reaction H2O + [BF3(OH)]⁻ → HF + [BF2(OH)2]⁻ in aqueous solution, in pure water, 1 M undissociated molecules, continuum solvation only; PBE0-D3(BJ)/SMD//B3LYP-D4 (remark: ωB97M-V favors borates' fluorination far too much, to judge by measurements; the continuum hydrates HF too weakly); ΔG of reaction (25 °C) 51.0 kJ mol⁻¹
gas-phase ion-pair formation e⁻ + AlMe2(iBu) → AlMe2⁻ + iBu⁺ (rearranged) + e⁻; ωB97M-V//ωB97X-D3(BJ) (remark: not checked against measurements); 0 K thermochemical threshold energy 8.89 eV
fluorine-terminated (0001) surface of α-quartz SiO2 (9.7 F atoms per nm²), etch step (*O)2SiF2 + CF4(g) → (*O)SiF3 + *OCF3 (CF4 breaking the Si-O back bond), A_cell = 1.44 nm²; HSE06-D3(BJ)//r2SCAN+rVV10 (remark: r2SCAN+rVV10 missed its lab check on barriers); activation barrier relative to the adsorbed reactants 4.19 eV; ΔE‡ measured from the separated reactants 4.07 eV; energy barrier for the reverse reaction 2.33 eV; largest energy rise from any state to a later one on the reaction profile (overall barrier) 4.19 eV
subsurface carbon occupying an interstitial position in Ir(111), 1.7 C atoms/nm², lowest-energy site within 2.15 Å below the surface; rev-vdW-DF2; largest shift in a host atom's position 0.24 Å; host-lattice strain energy 1.01 eV